Computed values

r²SCAN+D4 gives Li2Ga2Te3 (C2/m) an E_f of -0.69 eV/atom.